formula & case & method & remark & log10 of the uptake rate on oxidised TiN over that on SiO2 (150 °C) & log10 of the uptake rate on oxidised TiN over that on SiO2 (250 °C) & log10 of the uptake rate on oxidised TiN over that on SiO2 (350 °C) \\
\hline
TiN(111), with a full layer of O in the places of the next N, and H on one O in three versus amorphous SiO2 with 4.1 OH per nm² & initial uptake of dicarbonyl(cyclopentadienyl)cobalt with no inhibitor, precursor at 10 Pa & transition-state theory on optB88-vdW//r2SCAN+rVV10 (no better than guessing on published processes) & r2SCAN+rVV10 missed its lab check on sticking probabilities; first steps on ideal surfaces, not a film's selectivity; one patch of a glass that a learned potential made; the slab has a lower form; this approach missed its lab check on selectivity; uptake on SiO2 may be too low; uptake on oxidised TiN is rough & 6.1 & 6.1 & 5.9 \\